Calculated properties

With HSE06, we obtain for a Li-on-Al substitution in aluminum nitride (charge +1, spin 3/2, about C3v symmetry, nucleus: N with 4 Al at 1.88 to 1.90 Å, 2.93 Å from the atom with the most spin, mean of 6 alike) an isotropic hyperfine parameter A$_{iso}$ of ¹⁴N of 0.79 MHz, a ¹⁴N anisotropic hyperfine constant b (A∥ = a + 2b) of 0.85 MHz, a quadrupolar coupling constant C$_{Q}$ for nitrogen-14 of 0.20 MHz, an asymmetry of the EFG tensor of 0.38, a N↑ − N↓ in the atom's Voronoi cell of 0.043 electrons and a l = 0 projected spin population in the atom's PAW sphere of 0.001 electrons.
Calculations on the Zn-B pair ($\mathrm{Zn_{Ga}}$–$\mathrm{B_{Ga}}$) in gallium nitride (charge 0, spin 1/2, about C1 symmetry, nucleus: N with 3 Ga at 1.93 to 1.94 Å, with the most spin) with r²SCAN on HSE06 geometries (remark: in a test radical the isotropic part was over 25% off the all-electron value) yield an isotropic hyperfine parameter A$_{iso}$ of ¹⁴N of 54.7 MHz and a ¹⁴N anisotropic hyperfine constant b (A∥ = a + 2b) of 36.2 MHz.
Calculations on O on N's site next to a vacancy of B in h-BN (P63/mmc) (at the measured lattice, charge -1, spin 1/2, about C2v symmetry, nucleus: N with 2 B at 1.39 to 1.40 Å, with the most spin, mean of 2 alike) with HSE06 yield an isotropic hyperfine parameter A$_{iso}$ of ¹⁴N of 101 MHz, a ¹⁴N anisotropic hyperfine constant b (A∥ = a + 2b) of 22.1 MHz, a quadrupolar coupling constant C$_{Q}$ for nitrogen-14 of -0.80 MHz, an asymmetry of the EFG tensor of 0.79, a N↑ − N↓ in the atom's Voronoi cell of 0.446 electrons and a l = 0 projected spin population in the atom's PAW sphere of 0.040 electrons.